GaAl₄As₄Sb (space group Cm) by DFT-HSE06 -> calculated widest gap near the Fermi level 0.944 eV, calculated gap between filled and empty levels 0.944 eV
Y₂TaNbO₈ (space group P2) by HSE06@PBE -> calculated widest gap near the Fermi level 5.599 eV, calculated gap between filled and empty levels 5.599 eV
pyrite-type CdS₂, Br replacing S (BrS), 1 in 16 by DFT-PBEsol -> calculated widest gap near the Fermi level 0.755 eV, calculated gap between filled and empty levels 0.082 eV
In₃Ga₄AlP₈ (space group Pm), neutral vacant P site (VP) (site 8 of 8), 32-atom cell by DFT-PBE -> calculated widest gap near the Fermi level 0.305 eV, calculated gap between filled and empty levels 0.000 eV